| Formula | Symmetry | Case | Theory | ΔE_f [eV per atom] |
|---|---|---|---|---|
| S3TeW2 | P-3m1, No. 164 | P3m1 ordering, 5% unlike pairs | PBE+D3(BJ) | -0.69 |
| HfNbN2 | P-6m2 | - | DFT-PBEsol | -1.63 |